| compound | symmetry | case | theory | remark | work function [eV] | expt. |
|---|---|---|---|---|---|---|
| alpha-WB | I41/amd | (110) surface, 5.5 Å film | PBE | - | 4.6 | - |
| ordered NbS1.5Te0.5 | Pmn2_1 | nanosheet, 2-layer | r2SCAN | doubtful | 5.9 | - |
| AuAg3 | P6_3/mmc | (0001) slab, t_film = 7.2 Å | PW91 | - | 4.7 | - |
| Pt2GeSi | Pmn21 | (100) surface, 3.6 Å film | LDA | - | 5.0 | - |
| ordered Zr0.5Ti0.5FeH | Amm2 | (010) slab, t_film = 9.0 Å | r2SCAN | doubtful | 3.5 | - |
| HgGeSb2 | R3m | (11-20) slab, t_film = 6.7 Å | PBEsol | doubtful | 4.6 | - |
| auricupride (AuCu3) | - | (111) slab, t_film = 12.9 Å | PBE | - | 4.5 | - |
| rock-salt ZrC | Fm-3m | (001) slab, t_film = 9.4 Å | RPBE | - | 3.7 | ZrC (Fm-3m): work function = 3.8 eV |
| D023 ZrAl3 | I4/mmm | (100) surface, 8.0 Å film | PBEsol | - | 4.3 | ZrAl3 (phase not stated): work function = 3.31 eV (1400 K, approximate) |
| FePTe3 | R-3 | sheet, 1 layer | LDA | doubtful | 4.9 | - |
| CoNi2Cu2 | I4/mmm | (110) surface, 3.5 Å film | PBEsol | - | 4.9 | - |
| TiGeSi | - | film with its surfaces parallel to the (010) planes, ~9 Å thick, indexed on the ordered crystal's axes | r2SCAN | - | 3.8 | - |